Calculated properties

crystal; symmetry; theory; remark; ΔE_mix vs. P1 MgGa2Se2Te2 and P1 MgGa2S2Te2 [meV per atom]
Ga2MgSeSTe2; No. 1; HSE12s; doubtful: it includes the strain energy of another functional's geometry; 0.983